Simulation summary

Compound & Space group & Theory & Remark & Theoretical band gap [eV] & experiment \\
\hline
open-framework elemental silicon (Si24) & Cmcm & GW (G₀W₀@r2SCAN) & - & 1.16 & band gap 1.3 eV (open-framework Si24, quasidirect) \\
YNbON2 & Pmc21 & HSE06 & - & 2.19 & - \\
triclinic Pt$_{5}$Pd$_{2}$B$_{2}$ & P-1 & r2SCAN & - & 0.00 & - \\
orthorhombic Y$_{3}$La$_{2}$Ca$_{2}$ & Cmmm & r2SCAN & - & 0.00 & - \\
monoclinic Lu$_{3}$GdS$_{6}$ & P2$_{1}$/m & HSE06 & - & 1.77 & - \\
triclinic GaKGe$_{2}$F$_{8}$ & P-1 & HSE06 & - & 5.29 & - \\
tetragonal Sc$_{2}$La$_{2}$Si$_{2}$C & I4/mmm & HSE06 & - & 0.00 & - \\
orthorhombic Y$_{5}$AsS$_{4}$ & Immm & HSE06 & - & 0.00 & - \\
CsSmO₂ & #194 & GW (G₀W₀@r2SCAN) & 4f levels left out & 4.88 & - \\
tetragonal OsNaO$_{4}$ & I4$_{1}$/a & r2SCAN & - & 0.40 & - \\
tetragonal Ca$_{7}$Sb$_{3}$O$_{2}$ & I4/mmm & r2SCAN & - & 0.00 & - \\
monoclinic MnCr$_{4}$ & C2/m & r2SCAN & - & 0.00 & - \\
monoclinic C$_{6}$H$_{6}$N$_{2}$O$_{8}$U & Pc & HSE06 & - & 4.03 & - \\
Bi2MgSe4 & R-3m & HSE06 & - & 1.20 & - \\
orthorhombic VMnRb$_{2}$S$_{4}$ & Fddd & r2SCAN+rVV10 & - & 0.43 & - \\
tetragonal SrK$_{2}$GeO$_{4}$ & I-4 & r2SCAN & - & 3.70 & - \\
monoclinic Cr$_{3}$K$_{2}$O$_{10}$ & P2$_{1}$/c & HSE06 & - & 3.45 & - \\
tetragonal CuYOSe & P4/nmm & HSE06 & - & 2.43 & optical gap 2.58 eV (polycrystal, bulk sample) \\
Na2LiVCl6 & R3 & HSE06 & - & 2.97 & - \\
monoclinic InTlK$_{2}$Cl$_{4}$ & P2/m & HSE06 & - & 3.92 & - \\
monoclinic MnMgCa$_{2}$Se$_{4}$ & P2/m & HSE06 & - & 2.86 & - \\
monoclinic WMn$_{2}$O$_{5}$ & C2/c & HSE06 & - & 2.58 & - \\
rhombohedral NpNa$_{2}$KI$_{6}$ & R3 & r2SCAN+rVV10 & - & 1.88 & - \\
monoclinic RhMg$_{2}$Li$_{3}$O$_{6}$ & C2/m & r2SCAN & - & 0.08 & - \\